Calculated properties

r2SCAN + spin-orbit coupling predicts that monoclinic C$_{8}$H$_{4}$Br$_{6}$ in No. 14 has a SOC-induced valence-band spin splitting of 0.00 meV, a k-linear spin-splitting coefficient of the valence band of 0.00 eV Å, a CB spin splitting of 0.00 meV and a conduction-band spin-splitting coefficient α of 0.00 eV Å.